[PET-OMat-S (machine-learned potential)] Sr3Al2As3P [C2] (remark: without LO-TO splitting): highest Γ-point phonon frequency = 376 cm^-1
[PBEsol] Be3MgCd2Se6 [C2]: K_0 = 63 GPa
[AM05] ZrWCoSi2 [F222]: DOS near E_F (about ±0.4 eV) = 0.891 states/eV per atom, spin polarization around the Fermi energy = -19.81 %, maximum spin magnetic moment on a single atom = 0.920 μB
[HSE06] Hf2MoTiN2 [Amm2]: DOS near E_F (about ±0.2 eV) = 0.335 states/eV per atom
[r2SCAN] WInO4 [P21/c]: shortest O–neighbor distance in the first coordination shell = 1.921 angstrom, maximum distance from O to its first-shell neighbors = 2.160 angstrom
[LDA (VWN)] lithium aluminum disulfide (LiAlS2) [P-3m1]: hole effective mass (harmonic mean over directions) = 0.645 m_0
[r2SCAN] Zn4AlGa3O10 [Fmm2]: mean atomic volume = 10.5 Å3/atom
[PBEsol] Zr2TiCo6Sn3 [Immm]: mean atomic volume = 14.5 Å3/atom
[PET-OMat-S (machine-learned potential)] Cd2InAl3O8 [R-3m]: c44 = 55.01 GPa, Poisson's ratio from the Hill-averaged bulk and shear moduli = 0.310, polycrystalline longitudinal sound velocity = 6.550 km/s, shear sound speed (polycrystalline) = 3.435 km/s, Θ_D (elastic) = 504.4 K
[MACE-MPA-0 (machine-learned potential)] Cd4SnGeO8 [C2/m], +1% biaxial strain in the (010) plane: lowest optical-branch frequency at the BZ center (negative for an imaginary mode) = 64.02 cm^-1
[PET-OMat-S (machine-learned potential)] ordered Ge0.4Si0.6 [Cm]: lowest optical-branch frequency at the BZ center (negative for an imaginary mode) = 79.07 cm^-1
[HSE06] CaHg3F8 [Pm-3m]: calculated band gap E_g = 3.68 eV